Computed values

magnesium selenide MgSe (space group P6_3/mmc) by r²SCAN+rVV10 => density 3.52 g/cm^3, formation energy with respect to competing phases 59 meV per atom, atomization energy per atom 3.67 eV/atom; vs experiment: MgSe (phase not stated): cohesive energy 662 kJ/mol (heats of formation); MgSe (rock salt, Fm-3m): density 4.2 g/cm³
Ac2MnPdO6 (space group P21/c) by r²SCAN+U => density 9.01 g/cm^3
cesium barium tantalum sulfide CsBaTa2S6 (space group C2) by r2SCAN meta-GGA => density 5.36 g/cm^3, formation energy with respect to competing phases 11 meV per atom, atomization energy per atom 5.21 eV/atom
Sr2Eu2P2O (space group I4/mmm) by r²SCAN+rVV10 => density 5.29 g/cm^3, formation energy with respect to competing phases -5 meV per atom, atomization energy per atom 4.51 eV/atom, total density of states (TDOS) at EF 0.08 per eV per atom